Simulation summary

With r²SCAN on HSE06 geometries, we obtain for a pair made of La replacing Hf and Y replacing Zr in ordered Hf₀.₅Zr₀.₅O₂ (Pc) (polar orthorhombic phase, alternating Hf/Zr (001) layers, charge state -1, S = 1/2, approximately C1 symmetry) (remark: this charge is never the stable one; the defect's images may have set the spin's place) a net spin on all the Hf atoms of -0.03 electrons, a net spin on all the La atoms of 0.01 electrons, a net spin on all the O atoms of 1.03 electrons, a net spin on all the Y atoms of 0.00 electrons and a net spin on all the Zr atoms of -0.01 electrons.
With DD-PBE0 on HSE06 geometries, we obtain for a pair made of N replacing O and Si on the Hf site in HfSiO₄ (I4₁/amd) (spin-1/2 center with charge -2 and roughly C1 symmetry) a net spin on all the Hf atoms of 0.01 electrons, a net spin on all the N atoms of 0.06 electrons, a net spin on all the O atoms of 0.28 electrons and a net spin on all the Si atoms of 0.64 electrons.
Calculations on a pair made of Hf replacing La and an O monovacancy in hexagonal La₂O₃ (P3̄m1) (net charge -2, electron spin 3/2, O lattice position surrounded by 4 La atoms at distances averaging 2.39 Å, symmetry close to C_3v) with PBEsol on HSE06 geometries (remark: the ground state is unsure) yield a net spin on all the Hf atoms of 0.26 electrons, a net spin on all the La atoms of 1.82 electrons and a net spin on all the O atoms of 0.92 electrons.
Calculations on a pair made of La replacing Hf and Y replacing Hf in monoclinic HfO₂ (spin-1/2 center with charge -1 and roughly C1 symmetry) with r²SCAN on HSE06 geometries (remark: this charge is never the stable one) yield a net spin on all the Hf atoms of -0.01 electrons, a net spin on all the La atoms of 0.03 electrons, a net spin on all the O atoms of 0.99 electrons and a net spin on all the Y atoms of -0.01 electrons.
With PBEsol on HSE06 geometries, we obtain for a pair made of Hf replacing Si and Mg replacing Si in quartz (SiO₂) (P3₂21) (spin-1/2 center with charge -1 and roughly C1 symmetry) (remark: HSE06, which gave the structure, may spread the hole too far) a net spin on all the Hf atoms of 0.00 electrons, a net spin on all the Mg atoms of -0.01 electrons, a net spin on all the O atoms of 1.00 electrons and a net spin on all the Si atoms of 0.01 electrons.